Computed values

the elementary step CH3N* + * → CH3* + N* on NiSi2(111) with Si termination was studied in r2SCAN+rVV10//rev-vdW-DF2 (remark: the same calculation in rev-vdW-DF2 missed its lab check), where its barrier height from the adsorbed reactant to the transition state equals 2.25 eV.